First-principles data

Compound  System  Theory  Remark  Transition level above valence band of Al0.25Ga0.75N (+1/0) [eV]
interstitial H near the interface of Al2O3 on Al0.25Ga0.75N(0001)  4.6 Å into the amorphous Al2O3 from interface 2, the N face, (000-1), of Al0.25Ga0.75N against Al2O3, bonded to 1 O at charge +1, bonded to 2 Al at charge -1  HISS  one site in one model; one charge is only metastable; its depth differs with its charge; the same calculation in HSE06 missed its lab check  5.45
•Al≡N3 dangling bond with the Al replaced by Si, near the interface of Si₃N₄ on polar-face Al₀.₂₅Ga₀.₇₅N  0.7 Å into Al₀.₂₅Ga₀.₇₅N from its metal-face (0001) plane, which forms interface 1 with Si₃N₄  r²SCAN  one site in one model; the same calculation in HSE06 missed its lab check  1.98